Simulation summary

Ga5AlN6 (space group P31m, No. 157), biaxial ε_∥ = +1.5%, (0001) plane; DFT (r2SCAN); strain energy per atom: 6.964 meV atom⁻¹; average in-plane normal stress (+ tensile, − compressive): 6.476 GPa
LaIr3 (space group R-3m, No. 166), [1-100] axis strained uniaxially by +3%; MACE-MPA-0 (machine-learned potential) (remark: doubtful: the cells may differ in a second way, such as a distortion that only some of them made, so their differences needn't come from the stated change); strain energy per atom: 2.953 meV atom⁻¹; uniaxial stress σ (positive in tension): 3.856 GPa
TaNbMoP3 (space group R3, No. 146), biaxially strained by +1.6% in the (10-10) plane, cell otherwise fixed; SevenNet-0 (machine-learned potential); strain energy per atom: 11.05 meV atom⁻¹; average in-plane normal stress (+ tensile, − compressive): 6.826 GPa
Mg3Zn3S5Se (space group P3m1, No. 156), -2.25% strain along the [11-20] axis, no transverse cell relaxation; PET-MAD-S 1.6 (machine-learned potential); strain energy per atom: 3.484 meV atom⁻¹; uniaxial stress σ (positive in tension): -2.340 GPa